{"compound": "ZrTiO4", "space_group": "P-4m2", "method": "PBEsol", "cell volume per atom [Å³/atom]": 10}
{"compound": "cubic Cs2LiInBr6", "space_group": "Fm-3m", "method": "SevenNet-0 (machine-learned potential)", "cell volume per atom [Å³/atom]": 34}